Computed values

## Pt/Ru(0001) at −1% strain, 160 °C, 10000 Pa
VASP (RPBE) results
remark: counted from water less hydrogen
energy of adsorbed O: 1.95 eV

## Ca3 N8 Ta2 Zr2 (#12)
DFT (r2SCAN) results
volume: 13.6 Å³/atom

## C1 Ge8 Ni32 Si8 (#6), no spin
DFT (r2SCAN) results
energy of formation: -0.32 eV/atom

## O3 Sb1 Tl3 (#198)
hybrid DFT (HSE06) results
calculated least direct gap: 2.36 eV

## Ba2 Cu1 Mo1 O6 (#139)
r2SCAN+U results
net moment: 0.00 μB/atom

## Pt2 Ti1 (#139)
DFT (r2SCAN) results
density: 15.57 g/cm³
cohesive energy: 6.25 eV/atom
states at Fermi level: 0.63 per eV per atom

## (114) Cu4 Ge4 La3 surface (#71)
PET-MAD, on a structure that it relaxed and DFT didn't results
adsorption energy of H by a learned potential, which relaxed the structure: -0.91 eV

## cesium cadmium chloride (#194)
r2SCAN+rVV10 results
density: 3.98 g/cm³
energy above competing phases: 7 meV/atom
cohesive energy: 3.07 eV/atom

## KLuO2 (R-3m)
DFT (r2SCAN) results
density: 6.68 g/cm³
energy above competing phases: -169 meV/atom
cohesive energy: 5.70 eV/atom

## Pt7Si3 (Im-3m), (211) surface
DFT (r2SCAN) results
remark: perhaps lowered by a distortion
surface energy: 0.87 J/m2

## Ge2 O7 Sr1 Zr1 (#5)
DFT (r2SCAN) results
volume: 13.9 Å³/atom

## La1 Rh1 Sb1 (#216)
DFT (r2SCAN) results
volume: 25.7 Å³/atom

## Bi2 Ca1 Ce1 O6 (#2)
DFT (r2SCAN) results
energy of formation: -2.34 eV/atom

## crystalline SnMg2 (C1) at Mg-richness level 0.25
VASP (PBEsol) results
share of {100} facets: 0.000 %
mean work function: 3.40 eV
spread of the work function: 0 meV
mean surface stress: 0.0768 N/m

## Ge3 O8 Si1 (#14)
DFT (r2SCAN) results
energy of formation: -2.07 eV/atom

## B1 Ga3 Mo2 Zr3 (#193), species: O2
DFT (r2SCAN) results
energy given off on taking up O2: 10.47 eV per molecule
mass that the first step takes up as O2: 1.1 %

## CaZn25S26 (R3)
DFT (r2SCAN) results
volume: 19.9 Å³/atom

## AlGaAsSb on +1%-strained Ga3InAs4 (cation first, with Te–Zn pairs)
Our DFT code (PBE) results
remark: positive if it keeps its carrier in the second material
valence band offset: -0.675 eV
conduction band offset: 0.973 eV

## Cu1 Si1 Tm1 (#187), no spin
DFT (r2SCAN) results
density: 8.03 g/cm³
states at Fermi level: 0.496 per eV per atom

## HF in the presence of O=C(O)C(Cl)(Cl)Cl at 20000 Pa and 240 °C
B3LYP-D3(BJ) saddle energies with OrbMol vibrations in Eyring rates results
remark: the pressure is the additive's, beside 1,000 Pa of HF
helper's share of the nitride's rate: 0.98
log10 of the nitride's etch rate in nm/min: -1.32
log10 of the selectivity for nitride: 4.58

## Ag3 Cl6 Rh1 (#14)
DFT (r2SCAN) results
density: 4.99 g/cm³
energy above competing phases: 14 meV/atom
cohesive energy: 2.91 eV/atom

## 3-fold coordinated vacancy in 5-nm-thick HfO2 on 3-nm-thick SiO2
HSE06 defect levels and relaxation energies in a Poisson and trap-rate device model results
memory window: 4.93 V
log10 of the retention time in s: 5.73
log10 of the erase time in s: -0.391

## (114) copper(I) perrhenate surface (#82)
r2SCAN+rVV10 results
remark: perhaps lowered by a distortion
surface energy: 0.49 J/m2

## Cs2YbI2Br2 (I4/mmm), (116) surface
r2SCAN+rVV10 results
remark: may be polar
surface energy: 0.36 J/m2

## Os1 P1 Sc1 (#189)
DFT (r2SCAN) results
net moment: 0.00 μB/atom

## Ba3 In1 N1 (#221)
DFT-PBE results
energy of formation: -0.36 eV/atom

## Ni4SiP (Pmc21)
DFT (r2SCAN) results
energy of formation: -0.49 eV/atom

## Ac1 Au1 O2 (#166)
r2SCAN+rVV10 results
volume: 20.9 Å³/atom

## Ca1 Li2 Mo2 N4 (#166)
PET-OMat, on slabs that it relaxed and DFT didn't results
mean surface energy of the equilibrium shape, from slabs that a learned potential alone relaxed: 0.12 J/m²
share of the equilibrium shape on its main form of face, from slabs that a learned potential alone relaxed: 95 %
flatness of the equilibrium shape, from slabs that a learned potential alone relaxed: 35.46
elongation of the equilibrium shape, from slabs that a learned potential alone relaxed: 1
sphericity of the equilibrium shape, from slabs that a learned potential alone relaxed: 0.21

## Ba1 Ca1 F6 Rb2 (#4)
DFT (r2SCAN) results
energy of formation: -3.64 eV/atom

## N4 Ti1 Zn2 Zr1 (#7)
HSE06+D3 results
calculated least direct gap: 4.13 eV
density: 5.46 g/cm³
energy above competing phases: 59 meV/atom

## Pd3Rh/Ir(111) slab strained by +2% and held at 250 °C
Our DFT code (PBE) results
d-band centre: -2.26 eV
lowest exchange energy with the second layer: 0.10 eV
CO adsorption energy: -1.95 eV
M-CO stretch of atop CO: 489 cm⁻¹
C-O stretch of atop CO: 2018 cm⁻¹